Q: What does binary-encounter-Bethe (BEB) theory on Hartree-Fock orbitals with an ωB97M-V threshold give for gaseous Rh(OMe) (name: methoxorhodium) (remark: not checked against measurements; Hartree-Fock's electronic state may differ from DFT's)?
A: The maximum total electron ionization cross section σ_max is 10.7 Å² and the electron energy at the ionization cross section maximum is 80 eV.

Q: What does HISS give for interstitial O in amorphous InGaZnO4 of low density (5.24 g/cm³) (at a site where it rests at charge 0 as a peroxide ion, with O bonded to Ga at 1.99 Å, In at 2.21 Å, and O bonded to Zn at 2.07 Å, In at 2.25 Å, Zn at 2.29 Å) (remark: a learned potential made the glass; not checked against measurements, and a related check on crystals missed; a single hole may be bound too weakly; one site in one model; includes a lasting rearrangement of the glass; a lower form of another sort isn't counted)?
A: The transition level ε(−/2−) measured down from the CBM is 2.38 eV and the transition level ε(−/2−) measured from the VBM is 0.99 eV.

Task: estimate the ωB97M-V//r2SCAN+rVV10 result for Ga(NEt2)3 adsorbed on α-cristobalite SiO2(101) with 4.9 single silanols per nm² (coverage 0.61 per nm², intact) (remark: the same calculation in r2SCAN+rVV10 missed its lab check; counts from the monomer, though the vapour can be largely dimers; at best metastable, as a reacted form is lower in r2SCAN+rVV10).
Answer: E_ads (negative for stable adsorption) -1.33 eV

Task: estimate the harmonic transition-state theory on optB88-vdW//rev-vdW-DF2 result for formation of cyclo[C(CHC)CH(O)CHCHCHCH]* and H* from cyclo[C(CHCH)CH(O)CHCHCHCH]* on the Ru(10-11) facet (remark: the same calculation in rev-vdW-DF2 missed its lab check on barriers).
Answer: log10 of the forward rate coefficient in s⁻¹ at 200 °C 9.0, log10 of the forward rate coefficient in s⁻¹ at 300 °C 9.8, log10 of the forward rate coefficient in s⁻¹ at 400 °C 10.4 and lg(k_rev/s⁻¹) at 300 °C, site-normalised, unit coverages 6.0

Q: What does a mean-field microkinetic model on rev-vdW-DF2 (worse than guessing on published processes) give for thermal ALD of TiAl on Al-terminated γ-TiAl(110) from Ti(N(CH3)2)2Cl2, then Al(CH3)3, then H2 (doses: 10 Pa for 2 s then 100 Pa for 10 s then 100 Pa for 10 s, with 5 s purges) (remark: this model missed its lab check; growth from the precursor alone may be false; the model has no sink for the precursor's carbon, so any that stays limits growth; saturation is unsure, as dense layers rebuild the surface; no growth of TiAl, with solid TiC favoured; that may be false, as this functional puts deposition too far uphill)?
A: The net GPC (Al, 100 °C) is 0.00 atoms/nm², the net GPC (Ti, 100 °C) is 0.00 atoms/nm², the net GPC (Al, 200 °C) is 0.00 atoms/nm² and the net GPC (Ti, 200 °C) is 0.00 atoms/nm².

Task: estimate the transition-state theory on HSE06-D3(BJ)//r2SCAN+rVV10 result for the reaction N-H* + MoO2Cl2 → N-MoO2Cl* + HCl at a full inhibitor layer of dichlorodimethylsilane (bound by SiMe2Cl2 + H* → SiC2H6Cl* + HCl; 2.6 per nm²) on amorphous Si3N4 with surface densities of 4.3 NH2 and 4.3 NH per nm² (1.16 nm² supercell, gas pressure 10 Pa) (remark: not checked against measurements; its edge-sharing tetrahedra may be unusually reactive; one patch of a glass that a learned potential made; the slab has a lower form; with estimated vibrations).
Answer: log10(net TOF / s⁻¹) at 250 °C, without competing reactions -4.6, log10(net TOF / s⁻¹) at 400 °C, without competing reactions -4.0 and log10(net TOF / s⁻¹) at 550 °C, without competing reactions -3.5

Task: estimate the transition-state theory on optB88-vdW//r2SCAN+rVV10 result for the reaction BuSH → C4H9S* + H* (BuSH = butanethiol) on clean (110) surface of molybdenum (1.12 nm² supercell, gas pressure 10 Pa) (remark: r2SCAN+rVV10 missed its lab check on sticking probabilities; with estimated vibrations).
Answer: Arrhenius activation energy referenced to the adsorbed state at 250 °C 0.15 eV, lg(k/s⁻¹) for the reaction starting from the adsorbed state, 250 °C 10.9, lg(k_rev/s⁻¹), T = 250 °C -4.7 and log10 γ (γ = reaction probability per collision) at 250 °C 0.0

Q: What does HSE06 on r2SCAN geometries give for an In atom (neighbours O at 2.15, 2.15, 2.19, 2.23, 2.25 and 2.27 Å; nearest metal Zn at 3.03 Å; 4.32 Å from the defect) at an O vacancy (charge +1; the missing O was bonded to 1 In, 1 Ga and 1 Zn; nearest metals In at 1.5 Å, Zn at 2.1 Å, Zn at 2.8 Å, Ga at 3.2 Å and Ga at 3.4 Å) in amorphous indium gallium zinc oxide with an atomic ratio of In:Ga:Zn = 4:2:3 (remark: not checked against measurements; a learned potential made the glass; this method's Ga and In couplings were 30 to 70% too small in two measured radicals; the isotropic part lacks core polarization; this form is never the stable one in HSE06)?
A: The ¹¹⁵In isotropic hyperfine coupling constant is 59.6 MHz, the principal ¹¹⁵In hyperfine coupling constant of least magnitude is 58.7 MHz, the principal hyperfine parameter Aii of ¹¹⁵In (second largest in magnitude) is 59.3 MHz and the largest-magnitude principal value of the ¹¹⁵In hyperfine tensor is 60.9 MHz.

Task: estimate the r2SCAN + T-matrix and Boltzmann transport result for the Fe_i defect in ZB GaAs (+1 charge state with 3 unpaired e⁻, excluding scattering by free carriers) (remark: this method missed its lab check on dopants that give free carriers; the defect's scattering is probably a little low; leaves out scattering by the defect's spin or reorientation).
Answer: number density of defects degrading the 300 K lattice thermal conductivity by 10% 5.8e+18 cm⁻³ and number density of defects degrading the 300 K lattice thermal conductivity by 50% 1.3e+20 cm⁻³

Q: What does HSE06-D3(BJ)//r2SCAN+rVV10 with a ωB97M-V cluster correction give for the etch step (*Si)(*SiH)2Si(OH) + H2O(g) + NH3(g) → (*Si)(*SiH)Si(OH)2 + *SiH2 + NH3(g) (H2O breaking the Si-Si chain bond, with NH3 as the proton's relay) on Si(110) surface with each topmost Si atom bonded to one H atom (computational cell spanning 1.25 nm² in the surface plane) (remark: r2SCAN+rVV10 missed its lab check on barriers)?
A: The E_act (adsorbed reactants → TS) is 2.44 eV, the transition-state energy minus the sum of the isolated reactant energies is 1.60 eV and the backward barrier from the surface-bound products is 1.99 eV.

Q: What does RPBE//rev-vdW-DF2 give for Mo(HI)NI3 bound to the (001) face of β-Mo2N terminated by both molybdenum and nitrogen (remark: the same calculation in rev-vdW-DF2 missed its lab check; a bond is so stretched that an adsorbate may be little more than its pieces; close to its periodic image, so may depend on the cell's size; some starts fell apart, so it may be short-lived)?
A: The ΔE_form (ref. Mo(s), HI(g), NH3(g), H2(g)) is -3.01 eV.

Q: What does detailed balance with unit sticking on optB88-vdW//rev-vdW-DF2 give for cyclo[CH(SiH3)CHCHCHCH] on Si-terminated IrSi(011) (axes b < a < c) (remark: the same calculation in rev-vdW-DF2 missed its lab check on binding energies; some starts fell apart, so it may be short-lived)?
A: The log10 of the desorption rate constant in s⁻¹ at 200 °C is 2.7, the log10 of the desorption rate constant in s⁻¹ at 300 °C is 5.5 and the log10 of the desorption rate constant in s⁻¹ at 400 °C is 7.4.

Task: estimate the B2GP-PLYP-D3(BJ)//ωB97X-D3(BJ) result for the gas-phase dissociative ionization e⁻ + tBuF → CH3CFCH3 + CH3⁺ + 2 e⁻ (parent molecule: tert-butyl fluoride) (remark: this method's mean absolute error is over its lab check's limit).
Answer: Eth (thermochemical, 0 K) 13.48 eV

Q: What does PBEsol give for (Ca, Hf)-codoped w-AlN with Ca on 8.33% and Hf on 8.33% of cation sites ((0001) film, εxx = εyy = -1%, single SQS cell (Al40Ca4Hf4N48), single ferroelectric domain) (remark: not checked against measurements)?
A: The piezoelectric constant e33 is 1.57 C m⁻², the piezoelectric constant e31 is -0.71 C m⁻², the piezoelectric constant e15 is -0.44 C m⁻² and the e31,f is -1.36 C m⁻².

Q: What does PBEsol give for P21/c Hf0.5Zr0.5O2 with 18.8% of the cations replaced by Lu, charge-balanced by O vacancies at 4.69% site concentration (unstressed, disorder represented by a single Hf13Zr13Lu6O61 quasirandom cell) (remark: not checked against measurements; the monoclinic phase is strongly distorted)?
A: The computed electronic band gap (counting any defect levels) is 3.63 eV.

Q: What does ωB97M-V//ωB97X-D3(BJ) give for an intermediate formed when CoCl2 undergoes gas-phase ligand exchange with AlH3 to yield CoHCl and AlH2Cl (quartet, with both the old and the new bonds) (remark: not checked against measurements)?
A: The H − H(separated reactants) at 298 K is -143.3 kJ/mol.